First-principles data

Q: What does PBEsol on rescaled r²SCAN geometries give for an extra F atom in amorphous Ti35Si22N43 (mean over cells, without zero-point energy) (remark: not checked against measurements; the glass itself settled at a site, which makes this unsure; a learned potential made the glass)?
A: The E_sol (most stable site, per atom, vs. F2 gas) is -4.12 eV.

Task: estimate the PBEsol on rescaled r²SCAN geometries result for a single N atom inserted into amorphous Ti42Si8N50 (before zero-point correction, for one supercell, atom in its lowest-energy position 2.00 Å, 2.02 Å, 2.05 Å and 2.12 Å from four nearby Ti atoms) (remark: not checked against measurements; the glass itself settled at a site, which makes this unsure; a most stable site has a host atom moved to another place, and a lower one may have been missed; a learned potential made the glass).
Answer: E_sol (most stable site, per atom, vs. N2 gas) -2.14 eV

Q: What does r²SCAN give for a single N atom inserted into amorphous Ta2N (averaged over structural models, ZPE neglected) (remark: not checked against measurements; a learned potential made the glass)?
A: The E_sol (most stable site, per atom, vs. N2 gas) is -2.45 eV.

Q: What does RPBE on rescaled r²SCAN geometries give for a single C atom inserted into amorphous Ta4N5 (in one cell, at the most stable site, with nearby atoms Ta 2.10, Ta 2.15, Ta 2.19, Ta 2.22, Ta 2.26 Å away, without zero-point energy) (remark: not checked against measurements; the glass itself settled at a site, which makes this unsure; a learned potential made the glass)?
A: The solution energy at the most stable site (per atom, from diamond) is 0.38 eV.

Q: What does r²SCAN give for a single Cl atom inserted into amorphous Ru50Ta50 (in one cell, at the most stable site, with nearby atoms Ta 2.41, Ta 2.45, Ru 2.48, Ta 2.53, Ta 2.57, Ta 2.66 Å away, without zero-point energy) (remark: not checked against measurements; a learned potential made the glass)?
A: The E_sol (most stable site, per atom, vs. Cl2 gas) is 0.76 eV.

Q: What does PBEsol on rescaled r²SCAN geometries give for an extra C atom in amorphous W2N (in one cell, at the most stable site, with nearby atoms W 2.04, W 2.05, W 2.17, W 2.21, W 2.22, W 2.42 Å away, without zero-point energy) (remark: not checked against measurements; a learned potential made the glass)?
A: The solution energy at the most stable site (per atom, from diamond) is -0.38 eV.

Task: estimate the RPBE on rescaled r²SCAN geometries result for a single H atom inserted into amorphous Ru50Ta50 (before zero-point correction, for one supercell, atom in its lowest-energy position 1.95 Å, 1.97 Å, 1.98 Å and 2.08 Å from four nearby Ta atoms) (remark: the same calculation in r2SCAN missed its lab check on diffusion barriers; a learned potential made the glass).
Answer: E_sol (most stable site, per atom, vs. H2 gas) -0.27 eV

Task: estimate the RPBE on rescaled r²SCAN geometries result for a single H atom inserted into amorphous W2N (1 cell, minimum-energy site, neighbor distances d(N) = 1.02, 2.17, 2.42 Å, excl. ZPE) (remark: not checked against measurements; the glass itself settled at a site, which makes this unsure; a learned potential made the glass).
Answer: E_sol (most stable site, per atom, vs. H2 gas) -0.32 eV

Q: What does RPBE on rescaled r²SCAN geometries give for a single F atom inserted into amorphous W2N (1 cell, minimum-energy site, neighbor distances d(W) = 2.15, 2.19, 2.37 Å, excl. ZPE) (remark: not checked against measurements; the glass itself settled at a site, which makes this unsure; a learned potential made the glass)?
A: The E_sol (most stable site, per atom, vs. F2 gas) is -2.47 eV.

Q: What does RPBE on rescaled r²SCAN geometries give for a single O atom inserted into amorphous TaC (before zero-point correction, for one supercell, atom in its lowest-energy position 2.03 Å, 2.12 Å, 2.12 Å and 2.36 Å from four nearby Ta atoms) (remark: not checked against measurements; a learned potential made the glass)?
A: The dissolution energy per atom from gaseous triplet O2 at the most stable site is -3.06 eV.

Task: estimate the RPBE on rescaled r²SCAN geometries result for a single H atom inserted into amorphous Ti35Al15N50 (before zero-point correction, for one supercell, atom in its lowest-energy position 1.86 Å, 1.89 Å, 1.89 Å and 1.94 Å from four nearby Ti atoms) (remark: not checked against measurements; a learned potential made the glass).
Answer: E_sol (most stable site, per atom, vs. H2 gas) -0.28 eV

Task: estimate the PBEsol on rescaled r²SCAN geometries result for an extra H atom in amorphous TaN (mean over cells, without zero-point energy) (remark: not checked against measurements; a learned potential made the glass).
Answer: E_sol (most stable site, per atom, vs. H2 gas) -0.44 eV

Task: estimate the RPBE on rescaled r²SCAN geometries result for a single O atom inserted into amorphous Ti37Al27C36 (before zero-point correction, for one supercell, atom in its lowest-energy position 1.96 Å, 1.98 Å, 2.01 Å and 2.04 Å from four nearby Ti atoms) (remark: not checked against measurements; the glass itself settled at a site, which makes this unsure; a site's energy may be too low, if the glass itself settled; a most stable site has a host atom moved to another place, and a lower one may have been missed; a learned potential made the glass).
Answer: dissolution energy per atom from gaseous triplet O2 at the most stable site -3.93 eV

Task: estimate the r²SCAN result for a single H atom inserted into amorphous Mo2C (before zero-point correction, for one supercell, atom in its lowest-energy position 1.88 Å, 2.01 Å, 2.11 Å and 2.12 Å from four nearby Mo atoms) (remark: not checked against measurements; a learned potential made the glass).
Answer: E_sol (most stable site, per atom, vs. H2 gas) -0.14 eV

Q: What does r²SCAN give for an extra O atom in amorphous Ir45Ta55 (mean over cells, without zero-point energy) (remark: not checked against measurements; a site's energy may be too low, if the glass itself settled; a learned potential made the glass)?
A: The dissolution energy per atom from gaseous triplet O2 at the most stable site is -3.72 eV.

Q: What does PBEsol on rescaled r²SCAN geometries give for an extra N atom in amorphous Ru50Ta50 (in one cell, at the most stable site, with nearby atoms Ta 2.03, Ta 2.07, Ta 2.15, Ta 2.22, Ta 2.22 Å away, without zero-point energy) (remark: not checked against measurements; a learned potential made the glass)?
A: The E_sol (most stable site, per atom, vs. N2 gas) is -2.07 eV.

Task: estimate the RPBE on rescaled r²SCAN geometries result for an extra O atom in amorphous Mo2C (in one cell, at the most stable site, with nearby atoms Mo 2.05, Mo 2.05, Mo 2.06, Mo 2.06, Mo 2.25 Å away, without zero-point energy) (remark: not checked against measurements; a learned potential made the glass).
Answer: dissolution energy per atom from gaseous triplet O2 at the most stable site -1.82 eV

Q: What does PBEsol on rescaled r²SCAN geometries give for a single F atom inserted into amorphous Mo2C (averaged over structural models, ZPE neglected) (remark: not checked against measurements; a most stable site has a host atom moved to another place, and a lower one may have been missed; a site's energy may be too low, if the glass itself settled; a learned potential made the glass)?
A: The E_sol (most stable site, per atom, vs. F2 gas) is -1.59 eV.

Task: estimate the PBEsol on rescaled r²SCAN geometries result for a single F atom inserted into amorphous Ta36Si14N50 (in one cell, at the most stable site, with nearby atoms Ta 2.05, Ta 2.19, N 2.42 Å away, without zero-point energy) (remark: not checked against measurements; a learned potential made the glass).
Answer: E_sol (most stable site, per atom, vs. F2 gas) -3.80 eV

Q: What does RPBE on rescaled r²SCAN geometries give for a single O atom inserted into amorphous WSi2 (1 cell, minimum-energy site, neighbor distances d(Si) = 1.70, 1.75, 1.91 Å, excl. ZPE) (remark: not checked against measurements; a learned potential made the glass)?
A: The dissolution energy per atom from gaseous triplet O2 at the most stable site is -2.37 eV.

Q: What does PBEsol on rescaled r²SCAN geometries give for a single O atom inserted into amorphous Ru50Ta50 (in one cell, at the most stable site, with nearby atoms Ta 2.10, Ta 2.11, Ta 2.11, Ta 2.12, Ru 2.39 Å away, without zero-point energy) (remark: not checked against measurements; a learned potential made the glass)?
A: The dissolution energy per atom from gaseous triplet O2 at the most stable site is -3.22 eV.

Q: What does r²SCAN give for a single F atom inserted into amorphous Ti42Si8N50 (averaged over structural models, ZPE neglected) (remark: not checked against measurements; a most stable site has a host atom moved to another place, and a lower one may have been missed; a learned potential made the glass)?
A: The E_sol (most stable site, per atom, vs. F2 gas) is -4.77 eV.

Task: estimate the r²SCAN result for an extra Cl atom in amorphous WN (in one cell, at the most stable site, with nearby atoms W 2.40, W 2.40, N 2.52, N 2.68, W 3.05 Å away, without zero-point energy) (remark: not checked against measurements; the glass itself settled at a site, which makes this unsure; a most stable site has a host atom moved to another place, and a lower one may have been missed; a learned potential made the glass).
Answer: E_sol (most stable site, per atom, vs. Cl2 gas) 0.05 eV

Task: estimate the r²SCAN result for a single F atom inserted into amorphous TaN (in one cell, at the most stable site, with nearby atoms Ta 2.16, Ta 2.16, N 2.50 Å away, without zero-point energy) (remark: not checked against measurements; a learned potential made the glass).
Answer: E_sol (most stable site, per atom, vs. F2 gas) -4.34 eV

Q: What does PBEsol on rescaled r²SCAN geometries give for an extra O atom in amorphous Ta4N (mean over cells, without zero-point energy) (remark: not checked against measurements; a most stable site has a host atom moved to another place, and a lower one may have been missed; a learned potential made the glass)?
A: The dissolution energy per atom from gaseous triplet O2 at the most stable site is -4.17 eV.

Task: estimate the RPBE on rescaled r²SCAN geometries result for a single F atom inserted into amorphous WN (averaged over structural models, ZPE neglected) (remark: not checked against measurements; a cell of the glass isn't fully settled; a learned potential made the glass).
Answer: E_sol (most stable site, per atom, vs. F2 gas) -2.10 eV

Q: What does PBEsol on rescaled r²SCAN geometries give for a single H atom inserted into amorphous Ta36Si14N50 (in one cell, at the most stable site, with nearby atoms Ta 1.83, Ta 1.90, N 2.24 Å away, without zero-point energy) (remark: not checked against measurements; a learned potential made the glass)?
A: The E_sol (most stable site, per atom, vs. H2 gas) is -0.51 eV.

Task: estimate the PBEsol on rescaled r²SCAN geometries result for an extra H atom in amorphous TiN (in one cell, at the most stable site, with nearby atoms Ti 1.85, Ti 1.90, Ti 1.91 Å away, without zero-point energy) (remark: not checked against measurements; a learned potential made the glass).
Answer: E_sol (most stable site, per atom, vs. H2 gas) -0.66 eV

Q: What does RPBE on rescaled r²SCAN geometries give for an extra O atom in amorphous Ta75Si25 (in one cell, at the most stable site, with nearby atoms Ta 2.11, Ta 2.11, Ta 2.14, Ta 2.16, Ta 2.16 Å away, without zero-point energy) (remark: not checked against measurements; the glass itself settled at a site, which makes this unsure; a learned potential made the glass)?
A: The dissolution energy per atom from gaseous triplet O2 at the most stable site is -3.33 eV.

Task: estimate the RPBE on rescaled r²SCAN geometries result for a single O atom inserted into amorphous WN (before zero-point correction, for one supercell, atom in its lowest-energy position 2.08 Å, 2.10 Å, 2.12 Å and 2.18 Å from four nearby W atoms) (remark: not checked against measurements; a learned potential made the glass).
Answer: dissolution energy per atom from gaseous triplet O2 at the most stable site -2.19 eV

Task: estimate the r²SCAN result for a single C atom inserted into amorphous WSi2 (in one cell, at the most stable site, with nearby atoms Si 1.96, W 2.07, W 2.09, W 2.11, W 2.11 Å away, without zero-point energy) (remark: not checked against measurements; a learned potential made the glass).
Answer: solution energy at the most stable site (per atom, from diamond) 0.44 eV

Task: estimate the PBEsol on rescaled r²SCAN geometries result for a single Cl atom inserted into amorphous Ta36Si14N50 (averaged over structural models, ZPE neglected) (remark: not checked against measurements; a most stable site has a host atom moved to another place, and a lower one may have been missed; the glass itself settled at a site, which makes this unsure; a learned potential made the glass).
Answer: E_sol (most stable site, per atom, vs. Cl2 gas) -1.09 eV